We ran r2SCAN+rVV10 on wurtzite Al₀.₆₇Sc₀.₃₃N alloyed with La at 16.7% of the cation sites ((0001) film at 0% biaxial strain, one quasi-random Al24Sc16La8N48 cell) and found that its mass density ρ is 4.179 g/cm³, its effective frequency of polar phonons polarised perpendicular to c is 466 cm⁻¹ and its ω_eff,∥ of the polar phonons (∥ c) is 408 cm⁻¹. When Y-doped monoclinic Hf₀.₅Zr₀.₅O₂ (P21/c) with Y on 6.25% of cation sites and charge-compensating vacancies on 1.56% of O sites (clamped to the polar phase's (001) plane at +1% biaxial strain, in its own lowest orientation, one quasi-random Hf15Zr15Y2O63 cell) is calculated with r2SCAN+rVV10, the mass density ρ is 7.706 g/cm³ and the ω_eff of the polar phonons is 337 cm⁻¹. We ran r2SCAN+rVV10 on monoclinic (P21/c) ZrO2 with Si on 3.12% of the cation sites (stress-free, one quasi-random Zr31SiO64 cell) and found that its mass density ρ is 5.749 g/cm³ and its ω_eff of the polar phonons is 355 cm⁻¹. When wurtzite ZnO alloyed with Sr at 4.17% of the cation sites (stress-free, one quasi-random Zn46Sr2O48 cell) is calculated with r2SCAN+rVV10, the mass density ρ is 5.707 g/cm³, the effective frequency of polar phonons polarised perpendicular to c is 397 cm⁻¹ and the ω_eff,∥ of the polar phonons (∥ c) is 372 cm⁻¹. When tetragonal (P42/nmc) HfO2 with La on 12.5% of the cation sites and compensating vacancies on 3.12% of the O sites (stress-free, one quasi-random Hf28La4O62 cell) is calculated with r2SCAN+rVV10 (remark: the tetragonal cell is distorted, and is tetragonal only on average; nearer to cubic than to tetragonal), the mass density ρ is 9.925 g/cm³ and the ω_eff of the polar phonons is 226 cm⁻¹. When randomly placed Co vacancies in CoAl [Pm-3m] (2.8 per 100 lattice sites, or 6% of the Co sites) is calculated with PBEsol, the ρ_calc is 6.13 g/cm³ and the volume change relative to the perfect crystal with the same number of lattice sites (uncertainty at least 0.5 percentage points) is -0.3 %. We ran r2SCAN+rVV10 on Pca2₁ Hf₀.₅Zr₀.₅O₂ with Ga on 12.5% and Nb on 12.5% of the cation sites (stress-free, one quasi-random Hf12Zr12Ga4Nb4O64 cell) and found that its mass density ρ is 7.723 g/cm³ and its ω_eff of the polar phonons is 285 cm⁻¹. When polar Pca2₁ HfO₂ containing Gd on 6.25% of cation sites together with compensating O-site vacancies on 1.56% of O sites (stress-free, one quasi-random Hf30Gd2O63 cell) is calculated with r2SCAN+rVV10, the mass density ρ is 10.325 g/cm³ and the ω_eff of the polar phonons is 303 cm⁻¹. When solid Zr(C14H14)Cl2 (C14H14 has SMILES c1c[cH-]c(C2CCC2c2ccc[cH-]2)c1) (molecular crystal, space group P21/c, 4 formula units per primitive cell) is calculated with rev-vdW-DF2, the ρ_calc is 1.789 g/cm³ and the lattice constant along the unique axis is 12.028 Å. When t-phase Hf₀.₅Zr₀.₅O₂ (space group P42/nmc) with 6.25 cation% Ce (clamped to the polar phase's (001) plane at -3% biaxial strain, in its own lowest orientation, one quasi-random Hf15Zr15Ce2O64 cell) is calculated with r2SCAN+rVV10, the mass density ρ is 8.411 g/cm³ and the ω_eff of the polar phonons is 213 cm⁻¹. When polar Pca2₁ Hf₀.₅Zr₀.₅O₂ containing Ca on 3.12% of cation sites together with compensating O-site vacancies on 1.56% of O sites ((001) film at +1% biaxial strain, one quasi-random Zr16Hf15CaO63 cell) is calculated with r2SCAN+rVV10, the mass density ρ is 7.879 g/cm³ and the ω_eff of the polar phonons is 294 cm⁻¹. When solid Ga3(NMe2)3H6 (molecular crystal, space group P21/c, 4 formula units per primitive cell) is calculated with rev-vdW-DF2, the ρ_calc is 1.621 g/cm³, the lattice constant along the unique axis is 8.685 Å and the wavenumber of the softest optical mode at Γ is 18 cm⁻¹. When tetragonal (P42/nmc) ZrO2 with Gd on 6.25% of the cation sites and compensating vacancies on 1.56% of the O sites (clamped to the polar phase's (111) plane at +3% biaxial strain, in its own lowest orientation, one quasi-random Zr30Gd2O63 cell) is calculated with r2SCAN+rVV10 (remark: the tetragonal cell is distorted, and is tetragonal only on average), the mass density ρ is 6.020 g/cm³ and the ω_eff of the polar phonons is 214 cm⁻¹. We ran r2SCAN+rVV10 on monoclinic (P21/c) ZrO2 with Al on 12.5% of the cation sites, Ge on 6.25% of the cation sites and compensating vacancies on 3.12% of the O sites (stress-free, one quasi-random Zr26Al4Ge2O62 cell) and found that its mass density ρ is 5.500 g/cm³ and its ω_eff of the polar phonons is 336 cm⁻¹. We ran r2SCAN+rVV10 on monoclinic ZrO₂ of space group P21/c doped with V at a 12.5% cation-site fraction and N at a 6.25% anion-site fraction (stress-free, one quasi-random Zr28V4O60N4 cell) and found that its mass density ρ is 5.611 g/cm³ and its ω_eff of the polar phonons is 346 cm⁻¹. We ran r2SCAN+rVV10 on polar Pca2₁ Hf₀.₅Zr₀.₅O₂ containing Sc on 6.25% of cation sites together with compensating O-site vacancies on 1.56% of O sites ((111) film at +2% biaxial strain, one quasi-random Hf15Zr15Sc2O63 cell) and found that its mass density ρ is 7.792 g/cm³ and its ω_eff of the polar phonons is 282 cm⁻¹.